{"compound": "ZrGeO4", "space_group": "No. 115", "method": "r2SCAN", "formation energy [eV atom⁻¹]": -2.54}
{"compound": "InSb", "space_group": "No. 194", "method": "PBEsol", "formation energy [eV atom⁻¹]": 0.03, "observed": "InSb (F-43m): formation enthalpy = -30.5 kJ/mol (298.15 K)"}
{"compound": "TaZrSe4", "space_group": "No. 10", "method": "PBEsol", "remark": "doubtful: it includes the strain energy of another functional's geometry", "formation energy [eV atom⁻¹]": -1.06}
{"compound": "BaMg2S3", "space_group": "No. 63", "method": "PBEsol", "formation energy [eV atom⁻¹]": -1.48}
{"compound": "Ba2AlTaO6", "space_group": "P4/mmm", "method": "revTPSS", "remark": "doubtful: it includes the strain energy of another functional's geometry", "formation energy [eV atom⁻¹]": -3.02}
{"compound": "MnFe2Pt2Pd7", "space_group": "No. 25", "method": "r2SCAN", "remark": "doubtful: it includes the strain energy of another functional's geometry", "formation energy [eV atom⁻¹]": -0.27}
{"compound": "CoCuAl2", "space_group": "No. 123", "method": "r2SCAN", "remark": "doubtful: it includes the strain energy of another functional's geometry", "formation energy [eV atom⁻¹]": -0.42}
{"compound": "rhombohedral GeSb2Te4", "method": "rVV10", "formation energy [eV atom⁻¹]": -0.12, "observed": "formation enthalpy = -79.14 kJ/mol, or -0.1172 eV/atom (layered tetradymite-like, 298 K, silver-saturated, extrapolated from 455-505 K, EMF of galvanic cells)"}
{"compound": "ZrSi5C5Sn", "space_group": "No. 8", "method": "PBE", "formation energy [eV atom⁻¹]": 0.15}
{"compound": "BaSr2Zr3O9", "space_group": "No. 123", "method": "MACE-MPA-0+D3(BJ) (machine-learned potential)", "formation energy [eV atom⁻¹]": -3.44}
{"compound": "Rh2Ni", "space_group": "No. 164", "method": "r2SCAN", "remark": "doubtful: it includes the strain energy of another functional's geometry", "formation energy [eV atom⁻¹]": 0.07}
{"compound": "Mg2ScPO2", "space_group": "No. 139", "method": "SevenNet-l3i5 (machine-learned potential)", "formation energy [eV atom⁻¹]": -2.12}
{"compound": "AgGaTe2", "space_group": "No. 160", "method": "PBE", "formation energy [eV atom⁻¹]": -0.21, "observed": "AgGaTe2 (I-42d): formation enthalpy = -140.2 kJ/mol"}
{"compound": "Ga4AlSb5", "space_group": "No. 82", "method": "PBEsol", "formation energy [eV atom⁻¹]": -0.12}
{"compound": "HfTiSi2", "space_group": "No. 26", "method": "r2SCAN", "remark": "doubtful: it includes the strain energy of another functional's geometry", "formation energy [eV atom⁻¹]": -0.80}
{"compound": "wurtzite AlSb", "space_group": "P63mc", "method": "PBE+D4", "formation energy [eV atom⁻¹]": -0.07, "observed": "AlSb (zincblende, F-43m): formation enthalpy = -50.2 kJ/mol (300 K)"}
{"compound": "Fe5O2F8", "space_group": "No. 4", "method": "PBE+U", "formation energy [eV atom⁻¹]": -2.37}
{"compound": "SiGa", "space_group": "No. 216", "method": "PBE", "formation energy [eV atom⁻¹]": 0.34}
{"compound": "MnFe3Pt4", "space_group": "No. 139", "method": "WC", "remark": "not the ground state; doubtful: it includes the strain energy of another functional's geometry", "formation energy [eV atom⁻¹]": -0.22}
{"compound": "ZnO", "method": "RPBE", "formation energy [eV atom⁻¹]": -1.34, "observed": "formation enthalpy = -348.28 kJ/mol (zincite, 298 K)"}
{"compound": "Tl2Cu2Cl3Br3", "space_group": "No. 8", "method": "PBEsol", "formation energy [eV atom⁻¹]": -0.65}
{"compound": "Ba2SnZrO6", "space_group": "No. 123", "method": "AM05", "formation energy [eV atom⁻¹]": -2.84}
{"compound": "HfMoCN", "space_group": "P3m1", "method": "LDA", "formation energy [eV atom⁻¹]": -0.95}
{"compound": "NaHg3", "space_group": "No. 221", "method": "PBEsol+D3(BJ)", "formation energy [eV atom⁻¹]": -0.22}
{"compound": "TiGaP", "space_group": "No. 189", "method": "PBEsol", "formation energy [eV atom⁻¹]": -0.52}
{"compound": "MnFe2Al", "space_group": "No. 139", "method": "PET-OMat-S (machine-learned potential)", "formation energy [eV atom⁻¹]": -0.21}
{"compound": "SnCdSeTe", "space_group": "Pm", "method": "rVV10", "formation energy [eV atom⁻¹]": -0.36}
{"compound": "BeVN2", "space_group": "No. 194", "method": "PBEsol", "formation energy [eV atom⁻¹]": -0.94}
{"compound": "tetragonal WO3", "space_group": "No. 130", "method": "r2SCAN", "formation energy [eV atom⁻¹]": -2.31, "observed": "WO3 (yellow, P21/c): formation enthalpy = -200.8 kcal/mol, or -2.177 eV/atom (298 K)"}
{"compound": "CSiO4", "space_group": "No. 164", "method": "SevenNet-l3i5 (machine-learned potential)", "formation energy [eV atom⁻¹]": -1.35}
{"compound": "ZrTiNi2", "space_group": "No. 6", "method": "AM05", "remark": "doubtful: it includes the strain energy of another functional's geometry", "formation energy [eV atom⁻¹]": -0.40}
{"compound": "Ti2NbCN2", "space_group": "No. 164", "method": "optB88-vdW", "remark": "doubtful: it includes the strain energy of another functional's geometry", "formation energy [eV atom⁻¹]": -1.40}